Simulation summary

Calculations on Sn2PtS3Se3 (Cm) with DFT-PBE yield an electron effective mass of 0.74 m_e. Calculations on Na3Ba3BiP2 (P-6) with DFT-r2SCAN yield an electron effective mass of 0.27 m_e. With DFT-PBE, we obtain for BeAl2O4 (P2_1/m) an electron effective mass of 0.43 m_e. With PBE+D3, we obtain for Zn4Te2SeS (P-42m) an electron effective mass of 0.11 m_e. Calculations on an isolated sheet of Ni2Cl3Br (C2/m) (1 layer thick) with DFT (LDA) yield an electron effective mass of 1.81 m_e. With DFT (LDA), we obtain for an isolated sheet of r-BN (R3m) (5-layer stack) an electron effective mass of 0.48 m_e. Calculations on In4Se3S (C2/m) with PBE+D3(BJ) yield an electron effective mass of 0.09 m_e. Calculations on Ca2MgP2O8 (R-3m) with revTPSS yield an electron effective mass of 0.45 m_e. Calculations on K2NaAu3Sb2 (R-3m) with DFT-PBE yield an electron effective mass of 0.28 m_e. With DFT-PBEsol, we obtain for Li6SbAs (Amm2) an electron effective mass of 0.28 m_e. Calculations on Pb2HfTiO6 (I4/m) with DFT-PBE (remark: doubtful) yield an electron effective mass of 0.87 m_e. Calculations on Al3Ga2P3As2 (Cm) with DFT-PBE (remark: doubtful) yield an electron effective mass of 0.36 m_e.